According to r2SCAN, TiSi₄C₅ [Imm2, no. 44] (remark: without LO-TO splitting) has a highest phonon wavenumber at q = 0 (without LO–TO splitting) of 865 cm^-1. According to PBEsol, LaCuSb [P63/mmc] (remark: without LO-TO splitting) has a highest phonon wavenumber at q = 0 (without LO–TO splitting) of 222 cm^-1. At the r2SCAN level, Ag₂CuAl₃ [Cmmm, no. 65] (remark: without LO-TO splitting) shows a highest phonon wavenumber at q = 0 (without LO–TO splitting) of 305 cm^-1. According to PBEsol, Ag2PbCdCl6 [R3] (remark: without LO-TO splitting) has a highest phonon wavenumber at q = 0 (without LO–TO splitting) of 243 cm^-1. At the PBEsol level, Ca₃Lu₄O₉ [R32, no. 155] (remark: without LO-TO splitting) shows a highest phonon wavenumber at q = 0 (without LO–TO splitting) of 663 cm^-1. According to SevenNet-0 (machine-learned potential), ZrInSe [P4/nmm, no. 129] (remark: without LO-TO splitting) has a highest phonon wavenumber at q = 0 (without LO–TO splitting) of 217 cm^-1. According to optB88-vdW, SrMgLa₂ [Fm-3m, no. 225] (remark: without LO-TO splitting) has a highest phonon wavenumber at q = 0 (without LO–TO splitting) of 158 cm^-1. According to r2SCAN, Ta₂Ni [Fmmm, no. 69] (remark: without LO-TO splitting) has a highest phonon wavenumber at q = 0 (without LO–TO splitting) of 225 cm^-1. At the LDA level, InPbO₃ [P-31m, no. 162] (remark: without LO-TO splitting) shows a highest phonon wavenumber at q = 0 (without LO–TO splitting) of 628 cm^-1. According to LDA, MgIrCu2 [P4/mmm] (remark: without LO-TO splitting) has a highest phonon wavenumber at q = 0 (without LO–TO splitting) of 352 cm^-1. At the r2SCAN level, CdHg₃ZnS₅ [R3m, no. 160] (external pressure of 1 GPa) (remark: without LO-TO splitting) shows a highest phonon wavenumber at q = 0 (without LO–TO splitting) of 328 cm^-1. According to PBEsol, MgHgZn₂S₄ [P3m1, no. 156] (remark: without LO-TO splitting) has a highest phonon wavenumber at q = 0 (without LO–TO splitting) of 374 cm^-1.